Computed values

| crystal | space group | case | functional | remark | result |
|---|---|---|---|---|---|
| amorphous In-Ga-Zn oxide (In:Ga:Zn = 2:1:3) | - | O atom (bonded to 1 In and 3 Zn; 3.46 Å from the defect) at an O vacancy holding two H (charge 0; as two H on metals; the missing O was bonded to 1 Ga and 3 Zn; nearest metals Zn at 1.9 Å, Zn at 2.0 Å, Zn at 2.5 Å, Ga at 3.2 Å and Zn at 3.3 Å) | DFT (r2SCAN) | such values missed their lab check; a learned potential made the glass | C_Q(¹⁷O) 1.29 MHz; electric field gradient asymmetry parameter 0.71 |
| tetragonal SrTiO3 | I4/mcm | Re on Ti's site, net spin 2 μB at charge +1 and 3 μB at charge 0 | r2SCAN + one-dimensional multiphonon theory with HSE06 coupling | the carrier changes its orbital on the way; depends on the cell's size; may include a distortion of the host itself; such values missed their lab check badly, and real capture can be far faster | electron-capture cross section of the +1 charge state at 300 K, direct multiphonon process 9.3e-15 cm² |
| the aqueous cleavage of the Si-C bond of Si(OH)3-C6H5 (a cluster model of a low-k film, as made or after a plasma) by OH⁻ | - | 3 further explicit waters, etchant at 1 mol/L, associative path | ωB97M-V/SMD//B3LYP-D4 | this method missed its lab check | complexation free energy at 25 °C (reactant complex minus separated reactants) -13.5 kJ mol⁻¹; Gibbs energy of activation Δ‡G for TS1 measured from the isolated reactants (formation of the Si-O bond, 25 °C) 35.8 kJ mol⁻¹; free energy ΔG of the reaction intermediate referenced to infinitely separated reactants (adduct, 25 °C) 17.3 kJ mol⁻¹; free energy of the second transition state (Si–C bond breaking and hydrogen transfer) relative to the isolated reactants at 25 °C 102.1 kJ mol⁻¹; G(product complex) − G(separated reactants) at 25 °C -113.0 kJ mol⁻¹ |
| amorphous InGaZnO_x (In/Ga/Zn molar ratio 1/3/6) | - | O atom (bonded to 1 In and 3 Zn; 2.11 Å from the defect) at an O vacancy (charge +2; the missing O was bonded to 1 In and 3 Zn; nearest metals Zn at 2.2 Å, Zn at 2.2 Å, Zn at 2.3 Å, In at 2.4 Å and Zn at 3.0 Å) | HSE06 on r2SCAN geometries | such values missed their lab check; a learned potential made the glass; includes a lasting rearrangement of the glass | C_Q(¹⁷O) 1.74 MHz |
| amorphous-phase GeSe2 | - | one NH3 molecule, at one cell's bottleneck, in a ring of 10 Ge and 10 Se atoms, centred 2.37 Å from the nearest atom of the undisturbed glass, closest contact N to Se 2.65 Å, at the transition state | r2SCAN+rVV10 | a learned potential made the glass; the top is approximate, as no saddle converged | 7th highest harmonic eigenfrequency of the guest with the glass immobilised 440 cm⁻¹; 8th highest harmonic eigenfrequency of the guest with the glass immobilised 300 cm⁻¹; 9th highest harmonic eigenfrequency of the guest with the glass immobilised 250 cm⁻¹; 10th highest harmonic eigenfrequency of the guest with the glass immobilised 170 cm⁻¹; 11th highest harmonic eigenfrequency of the guest with the glass immobilised 150 cm⁻¹ |
| TaC | Fm-3m | Bi on C's site | RPBE on r2SCAN geometries | not checked against measurements; may not be converged with the cell's size | dissolution energy of Bi with bulk Bi and diamond as reference states 10.30 eV |
| α-AlF3(01-12) at its sixfold site | - | ligand transfer F* + TiCl4 → Cl* + TiFCl3, which hands Cl to a top Al atom (originally bonded to 6 F; already with 1 Cl in place of as many F), 1.92 nm² cell | r2SCAN+rVV10 | - | ΔZPE_ads (before reaction) 0.04 eV |
| divanadium nitride | P-31m | B_i diffusion, at the highest saddle for 3D diffusion, B coordinated by 6 V, host N displaced off lattice sites | DFT (r2SCAN) | - | minimum B-V distance 2.01 angstrom; distance from B to the nearest ideal N lattice site (vacant) 0.10 angstrom |
| vanadium nitride | P-6m2 | Rh at an interstitial site | PBEsol on r2SCAN geometries | not checked against measurements | heat of solution of Rh from bulk rhodium 12.48 eV |
| (Nd, Al) co-substituted perovskite SrTiO3 (6 Nd on Sr sites and 6 Al on Ti sites per 8 formula units) | - | one quasi-random cell, stress-free, space group Amm2 | r2SCAN+rVV10 | not checked against measurements | average Ti bond length 1.931 angstrom; shortest Ti bond length 1.913 angstrom; Ti effective coordination number 6; maximum Ti displacement from the ideal position 0.02 angstrom; maximum O displacement from the ideal position 0.41 angstrom |
| rhodium silicide | Pnma | vacancy-mediated migration of Be, Si-substitutional, in a pair with V_Si, axes chosen so that c > a > b | optB86b-vdW on r2SCAN geometries | the same calculation in r2SCAN missed its lab check | diffusion activation energy at constant vacancy concentration 0.73 eV |
| Si–As bond breaking in the As-doped Si model cluster SiF3–AsH2 by OH⁻ in water | - | 3 additional explicit water molecules, 1 M etchant, associative mechanism | ωB97M-V/SMD//B3LYP-D4 | this method missed its lab check; no saddle was found, so a constrained structure stands in for it | first transition-state free energy with respect to infinitely separated reactants (silicon–oxygen bond formation and hydrogen transfer, 25 °C) 40.4 kJ mol⁻¹ |
| nickel monoaluminide | Pm-3m | complex of substitutional Ru_Ni with off-centre O_Ni, isostructural with CsCl, 108 sites per supercell, pair at 3.37 Å with a nominal site separation of 4.05 Å, coordination shells sharing 3 host atoms, 4 aluminum and 1 nickel atoms around the oxygen | DFT (r2SCAN) | - | change in relaxation volume upon pair formation -0.1 Å³; max. displacement of a matrix atom 0.29 angstrom; net Bader charge of ruthenium -3.01 e; minimum Ru-Al distance 2.51 angstrom; distance of the ruthenium atom from its nominal lattice position 0.01 angstrom; net Bader charge of oxygen -1.71 e |
| the gas-phase protolysis W(NH2)Br4 + NH3 → W(NH2)2Br3 + HBr | - | - | PW6B95-D3(BJ) on a saddle from the learned potential OrbMol-v2 | not checked against measurements; DFT didn't confirm this saddle; strong spin-orbit coupling is left out | doublet transition-state energy without ZPE, relative to the free reactants 38.8 kJ mol⁻¹ |
| gas-phase proton-transfer reaction GaF3 + PH3 → Ga(PH2)F2 + HF | - | - | ωB97X-D3(BJ) | - | entropy of activation at 298 K with respect to the free reactants (singlet channel, 1 bar standard state) -143.6 J/(mol K); ZPE correction to the singlet barrier height measured from the isolated reactants 0.4 kJ mol⁻¹ |
| amorphous InGaZnO4 with a surface OH density of 6.9 nm⁻² | - | O atom (in C5H14NOSn; bonded to H and Sn; donating an H bond to O) of the adsorbed product of the step O-Sn(iPr)(NMe2)2* + H2O → O-Sn(iPr)(NMe2)(OH)* + HNMe2 (earlier: Sn(iPr)(NMe2)3 binds at O-H and loses NMe2 as HNMe2), adsorption density 0.86 nm⁻² | HSE06 ΔSCF on r2SCAN+rVV10 geometries | its lab check passed, but had no case like this; one small patch, and a learned potential made the glass; the surface is metastable, as it has a lower form; the product may have lower forms | EB(O 1s) (adsorbate-free surface E_vac = 0, calibrated to one experimental line) 535.58 eV; O 1s BE shift from the substrate signal 1.04 eV |
| cubic indium oxide | - | Be substituting for In, charge +1, spin 1, on the In site with 6 O at a mean 2.19 Å, about C1 symmetry, nucleus: O with 4 In at 2.16 to 2.29 Å, 2.62 Å from the atom with the most spin | DD-PBE0 on HSE06 geometries | a lower, rearranged state exists | Fermi contact hyperfine coupling a_iso of ¹⁷O -7.75 MHz; axial component of the ¹⁷O hyperfine tensor, (A∥ − A_iso)/2 -8.86 MHz; ¹⁷O quadrupolar coupling constant CQ -1.29 MHz; spin density integrated over the atom's Voronoi cell 0.100 electrons |
| amorphous indium zinc oxide with an atomic In:Zn ratio of 5:1 | - | O atom (bonded to 3 In and 1 Zn; 3.99 Å from the defect) at an O vacancy (charge 0; the missing O was bonded to 3 In; nearest metals In at 1.8 Å, In at 1.9 Å, In at 2.2 Å, Zn at 3.4 Å and Zn at 3.5 Å) | LAK on r2SCAN geometries | such values missed their lab check; a learned potential made the glass; it may ionize in a larger cell; includes a lasting rearrangement of the glass; the sign means little, as η is near 1 | C_Q(¹⁷O) -2.57 MHz |
| boron nitride | F-43m | Pb substituting for B, each chemical potential set to the energy per atom of the pure element | rev-vdW-DF2 with HSE06 band edges | not converged with the cell's size; not checked against measurements | defect formation energy at mid-gap 14.61 eV; favored charge state for the Fermi level at the gap center 1 e |
| amorphous InGaZnO_x (In/Ga/Zn molar ratio 4/1/1) | - | O atom (bonded to 2 In and 1 Ga; 3.93 Å from the defect) at interstitial H (charge -1; as H on metal; nearest metals Ga at 1.6 Å, In at 2.8 Å, In at 3.1 Å, In at 3.3 Å and Ga at 3.3 Å) | DFT (r2SCAN) | not checked against measurements; a learned potential made the glass; usually not the lowest form at this charge; without the cell's charged background, about 0.2 eV higher per unit of positive charge; with the core hole its sign may differ | O 1s binding energy shift in the initial-state approximation, relative to the O mean in the pristine film -0.37 eV; O 1s binding energy shift without final-state effects, relative to the same atom in the absence of the defect -0.18 eV |
| bare GaN(10-10) | - | reaction NH3 → NH2* + H* (dissociative adsorption), 0.99 nm² cell | r2SCAN+rVV10 | - | d(H–N) at the TS (bond formed) 1.29 angstrom; d(N–Ga) at the TS (bond formed) 1.97 angstrom; TS bond length of the H–N bond that is cleaved 1.33 angstrom; lower bound on the imaginary vibrational wavenumber of the transition state 1106 cm⁻¹ |
| germanium | Fd-3m | substitutional Ti on the Ge site at the Lomer dislocation core, Burgers vector 1/2⟨110⟩, line along ⟨110⟩, glide plane (001), core structure: 5/7 ring, one defect per 16.1 Å of line | DFT (r2SCAN) | the crystal between the cell's cores is strongly sheared | dNN(Ti) at the dislocation core, q = 0 2.52 angstrom; Löwdin charge on Ti at the dislocation core in charge state 0 0.87 e; separation between the most favourable binding site and the centre of the dislocation core in charge state 0 4.8 angstrom; ΔV/V (Voronoi) of its most favorable site in the clean core (q = 0) 2.5 % |
| short-circuited metal-insulator-metal stack (metal: Mo(111), insulator: wurtzite Al0.86B0.14N(0001)) | - | 8 cation layers thick, ordered alloy with zigzag minority-cation chains, bcc Mo strained to match the film, abrupt interfaces, single domain | r2SCAN+rVV10 | this method missed its lab check; includes any change in the interface's bonding | Φn(P away from electrode) − Φn(P toward electrode) 0.82 eV; effective charge-screening length l_eff 0.027 angstrom |
| amorphous InGaZnO_x (In/Ga/Zn molar ratio 3/1/1) | - | O atom (bonded to 2 In and 1 Ga; 2.91 Å from the defect) at interstitial H (charge +1; as a hydroxyl; nearest metals Zn at 2.2 Å, In at 2.4 Å, In at 2.6 Å, Ga at 2.6 Å and In at 2.9 Å) | HSE06 on r2SCAN geometries | such values missed their lab check; a learned potential made the glass | C_Q(¹⁷O) 4.12 MHz |